DFT results

- InGaZnO4 (IGZO) (space group P2/m, No. 10), Sn replacing Ga adjacent to the O self-interstitial, Ga and Zn ordered in rows, charge 0, spin 1/2, about C1 symmetry, nucleus: Sn with 6 O at 2.00 to 2.21 Å, part of the defect, 3.9 Å from the atom with the most spin: hybrid DFT (HSE06) (remark: this charge is never the stable one) net spin on the atom (in its Voronoi cell) 0.001 electrons, net s spin on the atom (in its PAW sphere) -0.003 electrons, net d spin on the atom (in its PAW sphere) 0.004 electrons, net f spin on the atom (in its PAW sphere) 0.001 electrons